an isolated pair of neutral Ar and Au atoms, lowest electronic state found, relative to the separate atoms by scalar-relativistic LDA (remark: not checked against measurements) => E_int at R = 0.7 Å 649.6 eV, E_int at R = 0.8 Å 387.4 eV, E_int at R = 0.9 Å 236.0 eV, E_int at R = 1 Å 147.8 eV, E_int at R = 1.1 Å 94.66 eV, E_int at R = 1.2 Å 61.39 eV